Calculated properties

(100)-oriented Ga₃PSb₂ surface (space group No. 44), slab thickness = 6.2 Å | r2SCAN meta-GGA | average distance from each atom to its closest neighbor 2.451 Å | film thickness t from the outermost nuclear positions 4.806 Å | minimum nearest-neighbour distance 2.318 Å
(0001)-oriented hexagonal diamond Si surface (space group No. 194), 9.5 Å slab, dangling bonds saturated with H | DFT (PBE) | electron affinity χ 3.74 eV
(001)-oriented VCr₂O₆ surface (space group No. 136), slab thickness = 12.8 Å | DFT (PBEsol) | largest atomic spin magnetic moment 2.176 μ_B
Pt₂Cu₃ (space group No. 166) | PET-MAD-S 1.6 (machine-learned potential) | Voigt–Reuss–Hill shear modulus 76.11 GPa | Hill Young's modulus EH 200.3 GPa | C11 328.4 GPa | C12 126.0 GPa | C13 115.6 GPa | C33 271.0 GPa